formula, symmetry, functional, bulk modulus B0 [GPa]
SnCuPdHf, F-43m, HSE12s, 144
Ga3Ca2, Immm, DFT (PBEsol), 48
Rh2MgYGe2, P-3m1, PET-OMat-S (machine-learned potential), 108
Cd2Pb2SeSTe2, Pm, PET-MAD-S 1.6 (machine-learned potential), 43